a-SiO2 with a surface OH coverage of 4.1 per nm², reaction O-H* + TiBr4 → O-TiBr3* + HBr, in-plane cell area 1.45 nm², pressure of the gas 10 Pa by transition-state theory on HSE06-D3(BJ)//r2SCAN+rVV10 (remark: r2SCAN+rVV10 missed its lab check on sticking probabilities; a higher saddle may lie on the way; a lower path may exist; one patch of a glass that a learned potential made; the adsorbed and transition states count from slightly different forms of the surface; the slab has a lower form) -> log₁₀ of the net reaction rate per surface site (s⁻¹) at 150 °C, side reactions ignored 3.1, log₁₀ of the net reaction rate per surface site (s⁻¹) at 250 °C, side reactions ignored 2.3, log₁₀ of the net reaction rate per surface site (s⁻¹) at 350 °C, side reactions ignored 1.8, log₁₀ of the net reaction rate per surface site (s⁻¹) at 450 °C, side reactions ignored 1.4